Within GGA-PBEsol, antimony incorporated on the tantalum sublattice in trirutile ZnTa2O6 (1 in 8) is found to have a computed largest gap near EF of 2.608 eV and a computed HOMO-LUMO gap of 2.608 eV. Measurements on undoped ZnTa2O6 (Pbcn) find a band gap of 4.36 eV.
A neutral lithium interstitial in orthorhombic Zr3Ni4Sb2As2 (Fmm2) (33-atom cell, from the pure elements) was studied in MACE-MPA-0 (machine-learned potential), where its defect formation energy equals -1.38 eV.
the (11-20) rhombohedral MgCo4Ga3 surface (R-3m) (6.1 Å film) was studied in r²SCAN (remark: doubtful), where its E_surf equals 1.61 J/m^2.
The (11-20) surface of InGa3AsSb3 (R3m) (4.3 Å film) was studied in HISS, where its computed lowest direct bandgap equals 2.118 eV.
hexagonal YPt2Ga (P6_3/mmc) was studied in GGA-PBEsol, where its lowest optical phonon frequency at Γ (imaginary shown as negative) equals 63.17 1/cm.
Within GGA-PBEsol, a neutral hydrogen interstitial in tetragonal Au4Al (I4/m) (25-atom cell) is found to have an electronic density of states near the Fermi level (within about 0.4 eV) of 0.265 states/eV per atom.
Within r2SCAN-L, a neutral antimony vacancy defect (next to 4 Ag and 2 Sn) in tetragonal AgSn4Sb5 (I4/mmm) (50-atom cell, from the pure elements) (remark: doubtful: it includes the strain energy of another functional's geometry) is found to have a defect formation energy of 0.07 eV.
Silver incorporated on the bismuth sublattice in hexagonal Zr6RhBi2 (P-62m) (1 in 6) was studied in r2SCAN+rVV10, where its electronic density of states near the Fermi level (within about 0.4 eV) equals 0.863 states/eV per atom.
Within vdW-DF2, monoclinic Hf2Mo3Ge4 (P2_1/c) (remark: doubtful: it includes the strain energy of another functional's geometry) is found to have a ΔHf of -0.05 eV/atom.
A neutral tellurium-on-gallium antisite defect in tetragonal In2GaTe2Se (I4mm) (30-atom cell) was studied in r2SCAN+D3(BJ), where its electronic density of states near the Fermi level (within about 0.4 eV) equals 0.385 states/eV per atom.
Within mBJ, monoclinic HfZrTiPd2Ni2As4 (Pm) is found to have a computed energy gap of 0.00 eV.
orthorhombic NbMoSe3Te (Pmn2_1) was studied in HSE06+D3(BJ), where its computed energy gap equals 0.00 eV.